{"compound": "rhombohedral KBi2NbO6", "space_group": "R3", "method": "LAK", "remark": "doubtful", "hole mass (harmonic mean over directions) [m_e]": 2.247}
{"compound": "trigonal BaZnO2 (barium zincate)", "space_group": "P3121", "system": "(10-10) plane strained biaxially by -2.4%", "method": "r2SCAN", "hole mass (harmonic mean over directions) [m_e]": 2.323, "energy relative to the unstrained cell [meV/atom]": 8.203, "mean in-plane stress, positive in tension [GPa]": -3.132}